DFT results

Within PBEsol, tetragonal ZnBeGe2As4 (space group I-4, #82) is found to have an elastic constant C33 of 117.0 GPa, an elastic constant C44 of 58.07 GPa, a polycrystalline Poisson's ratio ν (Hill average) of 0.236, a longitudinal acoustic velocity (polycrystalline average) of 5.094 km s⁻¹, a polycrystalline transverse sound velocity of 2.993 km s⁻¹ and an elastic Debye temperature θD of 358.0 K.
Within r2SCAN, a (110)-oriented tetragonal Ag5Zr surface (space group P4/mmm, #123) (film thickness 8.3 Å) is found to have a surface formation energy of 1.20 J m⁻².
Within PBEsol, a neutral V_Ni center (next to 4 Co, 2 Cu and 6 Ni) in monoclinic Cu2Ni3Co5 (space group Pm, #6) (40-atom supercell, referenced to the pure elements) (remark: doubtful: it relaxed to a cell whose proportions differ from the given one's by over 8%) is found to have a defect formation enthalpy ΔHf of 1.76 eV.
orthorhombic PtSc3C (space group Imma, #74) was studied in PBEsol, where its average DOS within approximately ±0.4 eV of the Fermi level equals 0.868 states/eV per atom.
A neutral In-on-Ni antisite in Zr2RhNiCu2In2 (space group P-4m2) (32-atom cell, from the pure elements) was studied in HSE06 (remark: doubtful: it includes the strain energy of another functional's geometry), where its defect formation enthalpy ΔHf equals 1.02 eV.
Within PBEsol, rhombohedral PbInTlCaBr6 (space group R3, #146) is found to have a low-frequency dielectric constant of 13.0.
Within HSE06, a C_N center (site 6 of 8) in trigonal ordered Ga0.875Al0.125N (space group P3m1, #156) (12.5% C-doped) (remark: doubtful: the k-mesh, or the interpolation on it, may be too coarse) is found to have a theoretical widest band gap in the vicinity of the Fermi level of 1.536 eV, a net magnetic moment of the simulation cell (spin only) of 0.000 μ_B and a maximum local spin moment of 0.000 μ_B.
Within MACE-MPA-0 (machine-learned potential), an Au_Rh center in tetragonal Pt3Rh (space group I4/mmm, #139) (1-in-8 replacement) is found to have a substitutional energy of 0.48 eV.
Within r2SCAN+D3(BJ), a (010)-oriented monoclinic KRbSe5 surface (space group Cm, #8) (film thickness 8.4 Å) is found to have a conduction band minimum below the vacuum level of 3.02 eV.
Within PBEsol, the (010) surface of Cu2HgSiSSe3 (space group Cm) (8.0 Å film) is found to have a conduction band minimum below the vacuum level of 4.42 eV.
tetragonal ZnPd7Sb2As2 (space group I4/mmm, #139) was studied in SevenNet-0 (machine-learned potential), where its atomic volume equals 19.3 Å³ per atom.
Within PET-OMat-S+D3(BJ) (machine-learned potential), cubic RhIr3Hf4As4 (space group P-43m, #215) is found to have an isotropic shear modulus μ (Hill approximation) of 56.04 GPa, an E_VRH of 150.2 GPa, a maximum zone-centre vibrational frequency of the computational cell of 222.5 cm^-1, a mixing enthalpy with respect to F-43m HfRhAs and F-43m HfIrAs of -0.360 meV atom⁻¹, a polycrystalline Poisson's ratio ν (Hill average) of 0.340 and a longitudinal acoustic velocity (polycrystalline average) of 4.275 km s⁻¹.